First-principles data

With PBEsol, we obtain for trigonal In1 Li1 Te2 (#156) (+2.25% biaxial strain parallel to (0001), zero out-of-plane strain) a nearest-neighbor distance averaged over all atoms of 2.753 Å, a distance from tellurium to the closest atom in its first coordination shell of 2.690 Å and a longest center-to-vertex distance in the Te coordination polyhedron of 2.942 Å.

Calculations on trigonal Al5 As6 Ga1 (#157) with PET-MAD-S 1.6 (machine-learned potential) yield a second-order elastic constant C$_{44}$ of 31.96 GPa, a Poisson's ratio (Voigt–Reuss–Hill average) of 0.257, an empirical-model Hv of 5.993 GPa, a longitudinal wave velocity of the polycrystalline aggregate of 5.541 km s⁻¹, a polycrystalline transverse sound velocity of 3.171 km s⁻¹ and a Debye temperature (elastic) of 369.2 K.

With rev-vdW-DF2, we obtain for orthorhombic ordered CdSe$_{0.5}$Te$_{0.5}$ (#59) a cell volume per atom of 25.8 Å^3/atom.

With PBEsol, we obtain for monoclinic Hg6 S2 Se3 Te1 (#5) a cell volume per atom of 28.6 Å^3/atom.

With r2SCAN, we obtain for orthorhombic Hf2 Nb1 Se6 (#71) (remark: doubtful: it includes the strain energy of another functional's geometry) a heat of formation of -0.86 eV per atom.

With LDA, we obtain for ZnCdHg2S2Te2 (P3m1) (-1% biaxial strain in the (0001) plane) an a-axis lattice constant of 4.206 Å, a cell length c of 28.14 Å, a density ρ of 6.918 g/cm3, a nearest-neighbor distance averaged over all atoms of 2.497 Å, a distance from sulfur to the closest atom in its first coordination shell of 2.293 Å and a longest center-to-vertex distance in the S coordination polyhedron of 2.568 Å.

With PET-OMat-S (machine-learned potential), we obtain for tetragonal Br4 C1 Zn4 (#139) a cell volume per atom of 18.9 Å^3/atom.

Calculations on monoclinic In2 Sn5 (#12) (ε_[100] = +2%, uniaxial) with PBE yield an a-axis lattice constant of 4.924 Å, a b of 4.287 Å, a cell length c of 18.73 Å, a density ρ of 6.926 g/cm3, a nearest-neighbor distance averaged over all atoms of 3.255 Å and a distance from indium to the closest atom in its first coordination shell of 3.264 Å.

Calculations on monoclinic Al1 As2 Ga2 Sb1 (#6) with MACE-MPA-0 (machine-learned potential) yield a Debye temperature (elastic) of 276.5 K.

With PBE+U, we obtain for triclinic Ni3 O14 P2 V2 (#2) a net magnetization of 0.19 Bohr magnetons per atom.

With PBE, we obtain for rhombohedral Al1 Gd1 O3 (#167) (ε_[1$\bar{1}$00] = +3%, uniaxial) (remark: doubtful: the cells may differ in a second way, such as a distortion that only some of them made, so their differences needn't come from the stated change) a hole effective mass m$_{h}$* harmonically averaged over directions of 1.945 m₀, a total energy per atom referenced to zero strain of 7.512 meV per atom and a uniaxial stress σ (positive in tension) of 7.903 GPa.

With SevenNet-0 (machine-learned potential), we obtain for orthorhombic Ag2 Ni1 Sn1 (#59) a cell volume per atom of 17.2 Å^3/atom.

Calculations on orthorhombic O6 Si2 Ti1 (#21) ((100) plane strained biaxially by -0.75%) with PBEsol (remark: doubtful) yield an effective mass of electrons of 2.63 m₀.

Calculations on Pb2HfTiO6 (P4mm) with r2SCAN yield a density ρ of 9.094 g/cm3, a nearest-neighbor distance averaged over all atoms of 2.049 Å and an a-axis lattice constant of 5.653 Å.

Calculations on tetragonal Cl4 Cs2 Pt1 (#123) with PBEsol (remark: without LO-TO splitting) yield a maximum zone-center phonon frequency (no LO-TO splitting) of 330 1/cm.

With PBE, we obtain for trigonal As1 Bi1 Ga2 (#156) (+2% uniaxial deformation along [1$\bar{1}$00], cell otherwise fixed) a nearest-neighbor distance averaged over all atoms of 2.594 Å, a distance from gallium to the closest atom in its first coordination shell of 2.524 Å and a longest center-to-vertex distance in the Ga coordination polyhedron of 2.795 Å.